At the r²SCAN level, YNiGe2 [Cmcm] shows a formation energy per atom of -0.75 eV atom⁻¹.